Computed values

ZnCd$_5$Se$_4$Te$_2$ (P3m1) by SOGGA → elastic constant C44 11.94 GPa, Poisson's ratio (Hill average) 0.371, longitudinal speed of sound in a polycrystal 3.442 km/s, transverse speed of sound in a polycrystal 1.558 km/s, elastic Debye temperature 170.6 K
Ir$_6$CrV (P4/mmm) by OFR2 → volume 13.7 Å³/atom